DFT results

## Li2AlBS4 in I-4
r²SCAN results
VB1–VB2 splitting: 0.26 eV

## In3Ta3O6(BO3)2 in P-62m
r²SCAN results
VB1–VB2 splitting: 0.41 eV

## LiBiGe3Te5 in R3m
r²SCAN+rVV10 results
VB1–VB2 splitting: 0.14 eV

## AgZn2InTe4 in No. 121
r²SCAN+rVV10 results
VB1–VB2 splitting: 0.00 eV

## HgGe2S2 in No. 166
r²SCAN+rVV10 results
VB1–VB2 splitting: 2.46 eV

## CsRbCdH4 in Cmcm
r²SCAN results
VB1–VB2 splitting: 0.08 eV

## CaTaO2N in P21/c
r²SCAN results
VB1–VB2 splitting: 0.00 eV

## C10H6Cl2N2S2 in P-1
r²SCAN+rVV10 results
VB1–VB2 splitting: 0.19 eV

## AgSn2(PO4)3 in No. 167
r²SCAN results
VB1–VB2 splitting: 0.00 eV

## Fr2KInBr6 in No. 225
r²SCAN+rVV10 results
VB1–VB2 splitting: 0.00 eV

## CsRh5Se8 in No. 12
r²SCAN results
VB1–VB2 splitting: 0.19 eV

## ReSi2O3(PO4)3 in No. 2
r²SCAN results
VB1–VB2 splitting: 0.04 eV

## Na3FeH7 in P42/mnm
r²SCAN results
VB1–VB2 splitting: 0.00 eV

## C21H12ClN3O in P-1
r²SCAN+rVV10 results
VB1–VB2 splitting: 0.12 eV

## Rb2NaIrH6 in No. 225
r²SCAN results
VB1–VB2 splitting: 0.00 eV

## FrSm2CuS4 in Cmcm
r²SCAN+rVV10 results
VB1–VB2 splitting: 0.00 eV

## Na2HgF4 in No. 141
r²SCAN results
VB1–VB2 splitting: 0.00 eV

## Zn3(OH)2F4 in No. 58
r²SCAN results
VB1–VB2 splitting: 0.00 eV

## Lu2MoO6 in I-42m
r²SCAN results
VB1–VB2 splitting: 0.00 eV

## BaMg2As2 in No. 70
r²SCAN+rVV10 results
VB1–VB2 splitting: 0.00 eV

## La2InGaSe5 in No. 36
r²SCAN+rVV10 results
VB1–VB2 splitting: 0.00 eV

## C12H10FN3O in No. 4
r²SCAN+rVV10 results
VB1–VB2 splitting: 0.02 eV

## α-Bi2O3 in P21/c
r²SCAN results
VB1–VB2 splitting: 0.00 eV

## Ag3AsSe3 in No. 15
r²SCAN results
VB1–VB2 splitting: 0.00 eV

## K4BaH6 in No. 63
r²SCAN results
VB1–VB2 splitting: 0.00 eV

## RbNa2AcBr6 in No. 146
r²SCAN+rVV10 results
VB1–VB2 splitting: 0.00 eV

## PbZrF6 in Fm-3m
r²SCAN results
VB1–VB2 splitting: 1.55 eV

## HgCd3Te4 in P-43m
r²SCAN+rVV10 results
VB1–VB2 splitting: 0.00 eV

## CH5N5O6PbS in No. 2
r²SCAN+rVV10 results
VB1–VB2 splitting: 0.14 eV

## MgInGaO4 in No. 160
r²SCAN results
VB1–VB2 splitting: 0.00 eV

## Ba4N2HI in No. 166
r²SCAN+rVV10 results
VB1–VB2 splitting: 0.03 eV

## Ac6TeO12 in R-3
r²SCAN results
VB1–VB2 splitting: 0.00 eV